Calculations on Ge [P63/mmc] (hexagonal-diamond structure, in tension along [0001], other stresses relaxed) with DFT-r2SCAN yield a distance between the Ge-Ge neighbours that the load stretches most (at 12.5% tensile strain) of 2.737 Å, a distance between the Ge-Ge neighbours that the load stretches most (at 15% tensile strain) of 2.812 Å, a distance between the Ge-Ge neighbours that the load stretches most (at 17.5% tensile strain) of 2.889 Å, a distance between the Ge-Ge neighbours that the load stretches most (at 20% tensile strain) of 2.971 Å and a distance between the Ge-Ge neighbours that the load stretches most (at 22.5% tensile strain) of 3.071 Å.